First-principles data

[DFT (PBEsol)] Au4GaSnSb2 (space group I4/mmm, #139): ΔEf = -0.08 eV per atom
[HSE06 hybrid DFT] YSc2Al (space group P4/mmm, #123), lanthanum replacing yttrium, 1/8 substitution: electronic DOS in a window of about ±0.4 eV centered on the Fermi energy = 1.009 states/eV per atom
[vdW-DF2] ordered InTe0.25Se0.375S0.375, neutral tellurium-site vacancy (site 2 of 2) in a sheet, 32-atom simulation cell, with respect to the elemental phases (remark: doubtful: it includes the strain energy of another functional's geometry): defect formation energy = 0.55 eV
[DFT (PBEsol)] (1 0 0) NiCu3 surface (space group I4/mmm, #139), slab thickness = 5.3 Å: electronic DOS in a window of about ±0.2 eV centered on the Fermi energy = 0.716 states/eV per atom
[MACE-MPA-0 (machine-learned potential)] NbW3 (space group P4_2/mmc, #131), tin replacing niobium, 1/8 substitution: substitutional energy = 1.30 eV
[HISS] FeCoNi, slab cut parallel to the (001) plane, thickness: approx. 11 Å, indexing: ordered cell, substitution: Cu for outermost Fe (remark: doubtful: the cells may be in different spin or electronic states, so their differences needn't come from the stated change): electronic DOS in a window of about ±0.2 eV centered on the Fermi energy = 0.232 states/eV per atom, spin polarisation of the electronic states near the Fermi level = -19.50 %
[DFT-LDA] TaMn2Ga (space group Fm-3m), Nb substituting for Ta, 1 in 8 (remark: doubtful: it includes the strain energy of another functional's geometry): substitutional energy = 0.36 eV
[DFT (PBEsol)] L12 Fe3Pt (space group Pm-3m), Bi substituting for Pt, 1 in 8: cell length a = 3.689 Å, mean dopant–neighbour distance over the 12 closest atoms = 2.675 Å, atomic volume change ΔΩ/Ω0 = 1.319 %
[r2SCAN meta-GGA] (0 0 1) Mg3WN3 surface (space group Cmcm, #63), slab thickness = 6.6 Å: specific surface energy = 1.09 J m-2
[HSE06 hybrid DFT] BaSi2 (space group P4332), In substituting for Si, 1 in 16 (remark: doubtful): substitutional energy = 0.39 eV
[HSE06 hybrid DFT] MgAl10O16 (space group R3m, #160): theoretical max. energy gap near EF = 6.585 eV, theoretical occupied-unoccupied gap = 6.585 eV
[DFT (PBEsol)] Pt2In3 (space group P-3m1, #164), ruthenium replacing indium (6-fold site), 1/18 substitution: cell length a = 4.535 Å, cell parameter along the c axis = 5.491 Å, mean dopant–neighbour distance over the 6 closest atoms = 2.841 Å, atomic volume change ΔΩ/Ω0 = -0.844 %
[r2SCAN+rVV10] La2Zn5Sn (space group P2_1/m, #11), barium replacing lanthanum (15-fold site), 1/8 substitution: substitutional energy = 1.38 eV
[HSE06 hybrid DFT] Pb4SnSTe4 (space group C2/m, #12): theoretical max. energy gap near EF = 0.786 eV, theoretical occupied-unoccupied gap = 0.786 eV
[DFT-LDA] LaFe2Si (space group R3m): electronic DOS in a window of about ±0.4 eV centered on the Fermi energy = 0.982 states/eV per atom, spin polarisation of the electronic states near the Fermi level = 3.85 %, maximum site-projected spin moment = 1.966 Bohr magnetons
[DFT-LDA] Au2SnBi, slab cut parallel to the (001) plane, film thickness ca. 8 Å, Miller–Bravais indices {10-10} in the hexagonal parent, In substitution at the outermost Bi positions: theoretical E_gap = 0.00 eV
[DFT (PBEsol)] (0 1 0) ordered GeS0.4Se0.4Te0.2 surface (space group Cm, #8), slab thickness = 3.9 Å: average distance from each atom to its closest neighbor = 2.504 Å, slab thickness d between the centres of the outermost atoms = 2.447 Å, shortest interatomic contact = 2.421 Å
[MACE-MPA-0 (machine-learned potential)] (1 0 1) Sc4ZrRh5 surface (space group P4/mmm, #123), slab thickness = 12.4 Å: specific surface energy = 1.87 J m-2
[optB86b-vdW] YbHg (space group Pm-3m, #221) (remark: doubtful): electronic DOS in a window of about ±0.2 eV centered on the Fermi energy = 0.499 states/eV per atom, mean Fermi speed = 7.407 10⁵ m/s
[HSE06 hybrid DFT] ordered In0.125Ga0.5Al0.375As (space group Pm, #6), silicon replacing gallium (site 4 of 4), 1/16 substitution (remark: doubtful: it includes the strain energy of another functional's geometry): substitutional energy = 1.96 eV
[r2SCAN meta-GGA] BaCu4P2 (space group R-3m): ΔEf = -0.45 eV per atom
[r2SCAN+D3(BJ)-ATM] Na2AcYS4 (space group P2/m, #10), phosphorus replacing sulfur (next to 2 Ac, 3 Na and 1 Y), 1/16 substitution (remark: doubtful: differences from other cells or methods may come from unequal k-meshes, smearings or other settings): maximum site-projected spin moment = 0.592 Bohr magnetons
[rev-vdW-DF2] WTiSi2 (space group Pmn21), (100) surface, 7.9 Å film: E_vac − EF = 4.57 eV
[DFT (PBEsol)] La2Y3Pd2 (space group P-1): electronic DOS in a window of about ±0.4 eV centered on the Fermi energy = 1.160 states/eV per atom
[EV93] TaW2Mo8 (space group C2/m): electronic DOS in a window of about ±0.4 eV centered on the Fermi energy = 0.540 states/eV per atom
[DFT (PBEsol)] InAl3As4 (space group Pmm2): bulk modulus K = 68 GPa
[DFT (PBEsol)] SrAsH (space group P21/m), (110) surface, 6.3 Å film: specific surface energy = 0.37 J m-2
[DFT (PBEsol)] La2IrIn8 (space group P4/mmm, #123), neutral native indium interstitial, 33-atom simulation cell, with respect to the elemental phases (remark: doubtful): defect formation energy = 1.05 eV
[DFT-LDA] ordered SnSe0.25Te0.75 (space group P2/c, #13), neutral tellurium-site vacancy (site 3 of 3), 32-atom simulation cell, with respect to the elemental phases (remark: doubtful: it includes the strain energy of another functional's geometry): defect formation energy = 2.07 eV
[r2SCAN meta-GGA] Rh3NiAl4 (space group P4/mmm): cell length a = 2.964 Å, cell parameter along the c axis = 11.70 Å, theoretical density = 7.675 g/cm^3, average distance from each atom to its closest neighbor = 2.546 Å, average distance d_avg from Ni to the 8 nearest atoms = 2.499 Å
[HSE06 hybrid DFT] AgHg2InS4 (space group I-42m, #121), neutral mercury-site vacancy, supercell of 32 atoms: theoretical max. energy gap near EF = 1.120 eV, theoretical occupied-unoccupied gap = 0.000 eV
[r2SCAN meta-GGA] Cu3V2O8 (space group P2_1/c, #14), iron replacing copper (site 2 of 2), 1/6 substitution (remark: not the ground state): total spin magnetic moment of the cell = 9 Bohr magnetons, maximum site-projected spin moment = 3.890 Bohr magnetons